Computed values

r2SCAN meta-GGA gives Ni₇AuIn₄ intermetallic [P6̄m2] a density of electronic states g(E) within roughly 0.4 eV on either side of the Fermi level of 0.703 states/eV per atom.
DFT-LDA gives Ir₄SiGe [Pmn2₁] a density of electronic states g(E) within roughly 0.4 eV on either side of the Fermi level of 0.539 states/eV per atom.
r2SCAN meta-GGA gives VPd₄Au₃ intermetallic [Fmmm] ((001)-plane biaxial strain: -2%) (remark: doubtful: the cells may be in different spin or electronic states, so their differences needn't come from the stated change) a density of electronic states g(E) within roughly 0.4 eV on either side of the Fermi level of 0.716 states/eV per atom, a maximum local spin moment of 1.941 μ_B, an elastic strain energy of 3.193 meV atom⁻¹ and a direction-averaged in-plane stress σip (positive for tension) of -2.618 GPa.
DFT (PBEsol) gives FePt₃Ni₁₂ intermetallic [P4/mmm] (at p = 2 GPa) a density of electronic states g(E) within roughly 0.4 eV on either side of the Fermi level of 1.349 states/eV per atom, a spin polarisation near the Fermi level of -47.86 % and a maximum local spin moment of 2.812 μ_B.